First-principles data

We ran rev-vdW-DF2//r2SCAN+rVV10 on the reaction MoCl5 → MoCl4* + Cl* at a full inhibitor layer of 3-hexyne (bound by hexyne → C6H9* + ½ H2; 2.7 per nm²) on clean Cu(111) (surface cell area 1.48 nm²) (remark: not checked against measurements; from a constrained structure, not a true saddle; the inhibitors move aside, over an unknown barrier) and found that its transition-state energy (relative to the separated reactants) is -1.64 eV and its shift of the transition-state energy by the inhibitor (inhibited less uninhibited surface, each at its best site) is 0.75 eV. When the reaction Ru(tmm)(CO)3 → Ru(tmm)(CO)2* + CO* (Ru(tmm)(CO)3 = tricarbonyl(trimethylenemethane)ruthenium) at a full inhibitor layer of bis(dimethylamino)dimethylsilane (bound by SiMe2(NMe2)2 → SiC6H17N2* + ½ H2; 2.0 per nm²), less one molecule per cell, on bare Mo(110) (1.54 nm² cell) is calculated with optB88-vdW//r2SCAN+rVV10 (remark: not checked against measurements; an unconfirmed saddle; the inhibitors move aside, over an unknown barrier), the transition-state energy (relative to the separated reactants) is -4.34 eV, the activation barrier (from the adsorbed state) is 0.31 eV and the shift of the transition-state energy by the inhibitor (inhibited less uninhibited surface, each at its best site) is 0.16 eV. When the reaction [C2H3O2]* + MoO2Br2 → Br* + [C2H3O2]MoO2Br* at a full inhibitor layer of acetic acid (bound by AcOH + OH* → C2H3O2* + H2O; 5.4 per nm²) on amorphous Al2O3 with 7.2 OH per nm² (1.11 nm² cell) is calculated with optB88-vdW//r2SCAN+rVV10 (remark: not checked against measurements; from a constrained structure, not a true saddle; one patch of a glass that a learned potential made; the reference layer relaxed to a lower form; the slab has a lower form), the transition-state energy (relative to the separated reactants) is 0.43 eV and the activation barrier (from the adsorbed state) is 1.33 eV. We ran optB88-vdW//r2SCAN+rVV10 on the reaction RuO4 → RuO4* (in which the surface's Si-N bond parts) at a full inhibitor layer of butyltrihydroxysilane (bound by Si(nBu)(OH)3 + NH2* → SiC4H11O3* + NH3; 3.4 per nm²), less one molecule per cell, on a-Si3N4 slab terminated by NH2 (4.3 nm⁻²) and NH (4.3 nm⁻²) (surface cell area 1.16 nm²) (remark: not checked against measurements; a structure isn't fully relaxed; from a constrained structure, not a true saddle; its edge-sharing tetrahedra may be unusually reactive; one patch of a glass that a learned potential made; other bonds change too; the reference layer relaxed to a lower form; the slab has a lower form) and found that its transition-state energy (relative to the separated reactants) is 3.60 eV, its activation barrier (from the adsorbed state) is 4.55 eV and its shift of the transition-state energy by the inhibitor (inhibited less uninhibited surface, each at its best site) is 3.41 eV. We ran r2SCAN+rVV10 on the reaction Ru(EtCp)2 → C14H17Ru* + H* (by C-H scission, and then H2O leaves to the gas; Ru(EtCp)2 = bis(ethylcyclopentadienyl)ruthenium) at a full inhibitor layer of aniline (bound by aniline + OH* → C6H6N* + H2O; 4.2 per nm²), less one molecule per cell, on Cu native-oxide surrogate, Cu2O(100) with 5.6 bridging OH per square nanometer (surface cell area 1.43 nm²) (remark: not checked against measurements; an unconfirmed saddle) and found that its transition-state energy (relative to the separated reactants) is 0.61 eV, its activation barrier (from the adsorbed state) is 1.42 eV and its shift of the transition-state energy by the inhibitor (inhibited less uninhibited surface, each at its best site) is 0.10 eV. We ran PBE0-D3(BJ) on r2SCAN+rVV10 geometries on the reaction Si-O + HF → Si-F + H-O of one molecule with one Si-O bond in non-crystalline SiOCN with 11 atom % H (represented by Si40O40N18C10H14) (for cleavage of one 1.63 Å bond selected for a low transition-state energy, where the attacked Si has 4 O neighbors and the departing O has 2 Si neighbors, with an Si–O–Si angle of 144°) (remark: barely checked against measurements; the glass is a bond-switching model; probably about 0.2 eV too low, to judge by coupled cluster on molecules) and found that its transition-state energy (relative to the free gas and the empty glass) is 0.37 eV and its activation barrier (from the molecule's lowest state beside the bond) is 0.87 eV. We ran r2SCAN+rVV10 on the reaction Ti-O + H2O → Ti-OH + H-O of one molecule with one Ti-O bond in TiO2 in the amorphous state (one representative site, d(Ti–O) = 1.77 Å, ∠Ti–O–Ti = 155°, attacked Ti bound to 6 O, leaving O to 2 Ti) (remark: barely checked against measurements; a learned potential made the glass; other bonds change too; probably about 0.2 eV too low, to judge by coupled cluster on molecules; the search is unsure in glasses with a metal; the attacked bond doesn't fully break) and found that its transition-state energy (relative to the free gas and the empty glass) is 0.98 eV. We ran optB88-vdW//r2SCAN+rVV10 on the reaction MoCl4* + H2 → MoHCl3* + HCl on TiN(111), with a full layer of O in the places of the next N, and H on one O in three, carrying the product of O-H* + MoCl5 → O-MoCl4* + HCl (surface cell area 0.93 nm²) (remark: not checked against measurements; a higher saddle may lie on the way; an unconfirmed saddle; the precursor's own reaction is doubtful) and found that its transition-state energy (relative to the separated reactants) is 0.96 eV. When the reaction [C4H9O3P]H* + RuO4 → [C4H9O3P]ORuO2(OH)* at a full inhibitor layer of butylphosphonic acid (bound by BuPO3H2 + OH* → PC4H10O3* + H2O; 3.4 per nm²) on amorphous SiO2 surface with an OH density of 4.1 nm⁻² (surface cell area 1.45 nm²) is calculated with rev-vdW-DF2//r2SCAN+rVV10 (remark: not checked against measurements; one patch of a glass that a learned potential made; the slab has a lower form), the transition-state energy (relative to the separated reactants) is 0.65 eV, the activation barrier (from the adsorbed state) is 1.19 eV and the reaction energy (from the separated reactants to the adsorbed products) is -0.96 eV. We ran r2SCAN+rVV10 on the reaction MoOF4 → MoF4* + O* at a full inhibitor layer of acetylacetone (enol) (bound by Hacac → C5H7O2* + ½ H2; 2.7 per nm²) on bare W(110) (1.48 nm² cell) (remark: not checked against measurements; from a constrained structure, not a true saddle) and found that its transition-state energy (relative to the separated reactants) is 0.19 eV and its shift of the transition-state energy by the inhibitor (inhibited less uninhibited surface, each at its best site) is 4.46 eV. We ran r2SCAN+rVV10 on the reaction O-H* + HfCp2Cl2 → O-Hf(C5H5)2Cl* + HCl (HfCp2Cl2 = dichlorobis(cyclopentadienyl)hafnium) at a full inhibitor layer of aniline (bound by aniline + OH* → C6H6N* + H2O; 4.2 per nm²), less one molecule per cell, on amorphous HfO2 surface with an OH density of 6.7 nm⁻² (surface cell area 1.19 nm²) (remark: not checked against measurements; from a constrained structure, not a true saddle; one patch of a glass that a learned potential made) and found that its transition-state energy (relative to the separated reactants) is 0.87 eV, its activation barrier (from the adsorbed state) is 1.78 eV and its shift of the transition-state energy by the inhibitor (inhibited less uninhibited surface, each at its best site) is 1.43 eV. We ran optB88-vdW//r2SCAN+rVV10 on the reaction Hf(NMe2)4 → C8H23HfN4* + H* (by C-H scission; Hf(NMe2)4 = tetrakis(dimethylamido)hafnium) at a full inhibitor layer of acetylacetone (enol) (bound by Hacac → C5H7O2* + ½ H2; 2.5 per nm²), less one molecule per cell, on bare Ru(0001) (1.57 nm² cell) (remark: not checked against measurements) and found that its transition-state energy (relative to the separated reactants) is -0.43 eV, its activation barrier (from the adsorbed state) is 0.67 eV, its shift of the transition-state energy by the inhibitor (inhibited less uninhibited surface, each at its best site) is 2.30 eV and its reaction energy (from the separated reactants to the adsorbed products) is -0.92 eV. When the reaction Si-H + NH3 → Si-NH2 + H2 of one molecule with one Si-H bond in a-SiC:H (42 at.% H, Si40C44H60) (one representative 1.49 Å bond, attacked Si coordinated by 2 H and 2 C, leaving H by 1 Si) is calculated with PBE0-D3(BJ) on r2SCAN+rVV10 geometries (remark: barely checked against measurements; the glass is a bond-switching model; probably about 0.2 eV too low, to judge by coupled cluster on molecules), the transition-state energy (relative to the free gas and the empty glass) is 1.81 eV and the activation barrier (from the molecule's lowest state beside the bond) is 1.87 eV. We ran PBE0-D3(BJ) on r2SCAN+rVV10 geometries on the reaction Si-CH3 + H2O → Si-OH + CH4 of one molecule with one Si-CH3 bond in porous organosilica glass (SiCOH) with Me/Si = 2/3 (simulation cell: Si27C18O45H54) (single typical site: bond length 1.84 Å, Si under attack with 3 O and 1 C neighbors, departing C with 3 H and 1 Si neighbors and angles to the bond of 110°, 111° and 111°) (remark: barely checked against measurements; the glass is a bond-switching model; probably about 0.2 eV too low, to judge by coupled cluster on molecules) and found that its transition-state energy (relative to the free gas and the empty glass) is 1.95 eV and its activation barrier (from the molecule's lowest state beside the bond) is 2.38 eV. We ran r2SCAN on r2SCAN+rVV10 geometries on the reaction Mg-O + H2O → Mg-OH + H-O of one molecule with one Mg-O bond in MgAl2O4 in the amorphous state (single 2.27 Å bond chosen for low E_TS, 5 O around the attacked Mg, 2 Al and 2 Mg around the leaving O, whose other bonds make 86°, 89° and 127° with this one) (remark: barely checked against measurements; a learned potential made the glass; other bonds change too; probably about 0.2 eV too low, to judge by coupled cluster on molecules; the search is unsure in glasses with a metal) and found that its transition-state energy (relative to the free gas and the empty glass) is -0.05 eV. We ran r2SCAN+rVV10 on the reaction Si-O + H2O → Si-OH + H-O of one molecule with one Si-O bond in OSG (SiCOH) with a Si-CH2-Si to Si-O-Si ratio of 1:3 (Si32C16O48H32 cell) (lowest-lying among such bonds considered) (remark: barely checked against measurements; the glass is a bond-switching model; probably about 0.2 eV too low, to judge by coupled cluster on molecules) and found that its transition-state energy (relative to the free gas and the empty glass) is 0.74 eV.